According to r2SCAN+rVV10, an N atom (bonded to 2 C and Si, and to In of the surface) of intact adsorbed SiMe3(NMe2) on clean (110) surface of In0.5Ga0.5As (areal coverage of 0.69 per square nanometer) (remark: the alloy is an ordered stand-in) has a N–C bond length of 1.48 Å, a N–Si bond length of 1.82 Å, an adsorbate–substrate bond distance d(N–In) of 2.40 Å and a height above the topmost non-hydrogen atom of the adsorbate-free surface of 1.7 Å.
At the r2SCAN+rVV10 level, an N atom (bonded to 2 C, and to La of the surface) of intact adsorbed pyridine on hydroxylated h-La2O3(0001) with 10.0 OH nm⁻² (areal coverage of 0.83 per square nanometer) (remark: one of several forms of this termination; the surface is metastable, as it has a lower form) shows a N–C bond length of 1.34 Å, an adsorbate–substrate bond distance d(N–La) of 2.94 Å and a height above the topmost non-hydrogen atom of the adsorbate-free surface of 1.2 Å.
According to r2SCAN+rVV10, an N atom (in C4H13HfN2O; bonded to 2 C and Hf, and to Hf of the surface) of the adsorbed product of the step O-Hf(NMe2)3* + H2O → O-Hf(NMe2)2(OH)* + HNMe2 (earlier: Hf(NMe2)4 binds at O-H and loses NMe2 as HNMe2) on am-HfO2 with a surface OH concentration of 6.7 per nm² (areal coverage of 0.84 per square nanometer) (remark: one small patch, and a learned potential made the glass; the product may have lower forms) has a N–C bond length of 1.47 Å, a N–Hf bond length of 2.23 Å, an adsorbate–substrate bond distance d(N–Hf) of 2.30 Å and a height above the topmost non-hydrogen atom of the adsorbate-free surface of -0.8 Å.
According to r2SCAN+rVV10, an N atom (in C16H40N4Ta, which has no bond to the surface; bonded to C and Ta) of reacted Ta(NtBu)(NEt2)3 (turned into C16H40N4Ta (with H from the slab, with no bond to the surface)) on Ru(0001) with one fcc-bound H atom per top-layer Ru atom (areal coverage of 0.63 per square nanometer) (remark: other products may be lower) has a N–C bond length of 1.44 Å, a N–Ta bond length of 1.77 Å and a height above the topmost non-hydrogen atom of the adsorbate-free surface of 6.5 Å.
According to r2SCAN+rVV10, an N atom (in C4H10N; bonded to 2 C, and to Si of the surface) of reacted SiH2(NEt2)2 (split into C4H12NSi (on Si) and C4H10N (on Si)) on clean Si(100)-p(2×2) with buckled dimers (areal coverage of 0.42 per square nanometer) (remark: other products may be lower) has a N–C bond length of 1.46 Å, an adsorbate–substrate bond distance d(N–Si) of 1.74 Å and a height above the topmost non-hydrogen atom of the adsorbate-free surface of 1.4 Å.
According to r2SCAN+rVV10, an N atom (bonded to 2 C and Sn, and to Cu of the surface; one of 2 alike) of intact adsorbed Sn(NMe2)4 on bare Cu(111) (coverage 0.67 per nm²) (remark: partly dissociated, with a bond stretched by over 18%; at best metastable, as a reacted form is lower) has a N–C bond length of 1.46 Å, a N–Sn bond length of 2.39 Å, an adsorbate–substrate bond distance d(N–Cu) of 2.01 Å and a height above the topmost non-hydrogen atom of the adsorbate-free surface of 2.2 Å.
At the r2SCAN+rVV10 level, an N atom (in C4H12NSi; bonded to 2 C and Si) of the adsorbed product of the step O-H* + SiH2(NEt2)2 → O-SiH2(NEt2)* + HNEt2 on anatase TiO2(001) hydroxylated to 4.7 terminal OH groups/nm² (areal coverage of 0.78 per square nanometer) (remark: the real surface's full reconstruction is left out; the product may have lower forms) shows a N–C bond length of 1.46 Å, a N–Si bond length of 1.69 Å and a height above the topmost non-hydrogen atom of the adsorbate-free surface of 2.1 Å.